Computed values

When the complex formed by a Sn substitutional on Ga and a Li substitutional on Ga in wurtzite gallium nitride (charge -1, Cs symmetry, local vibrational mode: the highest of 9, mostly of atoms other than the defect's Li) is calculated with DFT-r2SCAN (remark: may lie within the host's longitudinal optical band), the mode kinetic energy fraction on N at 2.00 Å from the defect Li atom (higher value of 2 such neighbors) is 0.29, the fraction of the mode's kinetic energy on an N atom 2.00 Å from the defect's Li (smaller fraction of 2 such atoms) is 0.26 and the squared amplitude of the normalised mass-weighted eigenvector on one N atom at a distance of 2.03 Å from the defect Li is 0.16.

When Si on Y's site next to interstitial O in cubic Y2O3 in Ia-3 (charge +1, C1 symmetry, local vibrational mode: the 2nd highest of 5, mainly a stretch of O-Si) is calculated with DFT-r2SCAN, the fractional contribution of the defect's silicon atom to the kinetic energy of the mode is 0.43, the kinetic energy distribution (KED) fraction for the most strongly contributing of 3 O atoms located 1.65 Å from the defect Si is 0.38, the fraction of the mode's kinetic energy on an O atom 1.65 Å from the defect's Si (2nd largest fraction among 3 such atoms) is 0.11, the kinetic energy distribution (KED) fraction for the 3rd most contributing of 3 O atoms located 1.65 Å from the defect Si is 0.04 and the displacement angle θ relative to ⟨110⟩ (defect Si) is 20 deg.